We ran MEAM (force field) on L10 FePd (110) in #123 (thickness t = 7.6 Å) and found that its γ_surf is 2.06 J m-2.
We ran HSE06 on HfSe2 in #164 (at a (0001) biaxial strain of -0.5%) and found that its calculated largest gap near E_F is 0.881 eV and its calculated E_LUMO − E_HOMO is 0.881 eV. Measurements on unstrained HfSe2 (P-3m1) find a band gap of 1.1 eV.
When NiPtSi2 in #31 is calculated with PBEsol, the formation energy per atom is -0.65 eV/atom.
We ran HSEsol on Te2MoO9 in P-3m1 and found that its calculated band gap is 1.54 eV.
We ran MACE-MPA-0 (machine-learned potential) on a neutral vacant Se site (site 4 of 4) in ordered W0.25Mo0.75SSe in #6 (24-atom simulation cell, with respect to the elemental phases) (remark: doubtful: it includes the strain energy of another functional's geometry) and found that its formation energy is 2.13 eV.
When ordered Ga0.75Al0.25P0.25As0.75 (010) in #8 (thickness t = 7.9 Å) is calculated with r²SCAN, the γ_surf is 0.78 J m-2.
We ran r²SCAN on ordered InP0.25As0.75 in #8 and found that its lattice constant a is 14.84 Å, its b is 8.566 Å, its cell parameter along the c axis is 7.418 Å, its ρ_calc is 5.343 g cm⁻³, its ⟨d_NN⟩ is 2.600 Å and its β angle of the conventional unit cell is 109.5 deg.
We ran PBE on cubic NiO (001) (thickness t = 6.3 Å) (remark: not the ground state) and found that its WF is 4.37 eV. In the lab, NiO (Fm-3m) shows a work function of 6.3 eV (photoemission spectroscopy).